Calculated properties

formula, symmetry, theory, result
HfInCuS3, P21/m, hybrid DFT (HSE06), calculated bandgap energy 1.4 eV
Ni3Ba2Si5, Ibam, DFT (r2SCAN), ρλ product along the least favorable axis 203 ×10⁻¹⁶ Ω m²
MgPt, Pm-3m, DFT (r2SCAN), "L* value 85; CIELAB a* (+ red, − green) -1; b* (CIELAB color) 1; chroma in the CIE L*a*b* colour space 1"
Zr3Ir2CuZnAl2, Amm2, DFT (r2SCAN), "L* value 80; CIELAB a* (+ red, − green) -2; b* (CIELAB color) 2; chroma in the CIE L*a*b* colour space 3"
Na2Fe3P3O12, C2/c, r²SCAN+U, heat of formation -2.3 eV per atom
Y8C3S, R-3m, r²SCAN+rVV10, Y–C nearest-neighbor distance 2.48 Å; Y–S nearest-neighbor distance 2.67 Å
TiNb2Au, P4mm, DFT (r2SCAN), calculated band gap including spin-orbit coupling 0.00 eV
C12H14N4O6, P-1, r²SCAN+rVV10, H–O nearest-neighbor distance 1.01 Å; C–H nearest-neighbor distance 1.08 Å; C–O nearest-neighbor distance 1.22 Å; C–N nearest-neighbor distance 1.34 Å
SrBaH2Se, Cmcm, DFT (r2SCAN), Ba-site Vzz 9.37 ×10²¹ V/m²; Ba quadrupolar asymmetry parameter ηQ 0.23; magnitude of e²qQ/h at the Ba site 53.5 MHz; highest pure quadrupole resonance frequency of barium 27.0 MHz; Sr-site Vzz -2.41 ×10²¹ V/m²; Sr quadrupolar asymmetry parameter ηQ 0.33
CaGeSe2, Pmc21, DFT (r2SCAN), mh* along b 0.34 m₀; mh* along a 0.40 m₀; hole mass parallel to the c-axis 0.78 m₀
Cu2Pd7Mn2, Imm2, DFT (r2SCAN), total magnetic moment per atom 0.0 Bohr magnetons per atom
Pd3Hf2Sc, P4/mmm, DFT (r2SCAN), magnitude of e²qQ/h at the Hf site 150 MHz; highest pure quadrupole resonance frequency of hafnium 32.2 MHz